Calculated properties

Q: What does DD-PBE0 on HSE06 geometries give for Zr on Hf's site next to Zr on Hf's site in monoclinic HfO2 (P21/c) (charge -1, spin 1/2, about C1 symmetry, nucleus: Hf with 7 O at 2.04 to 2.26 Å, 3.56 Å from the atom with the most spin)?
A: The net spin on the atom (in its Voronoi cell) is 0.010 electrons.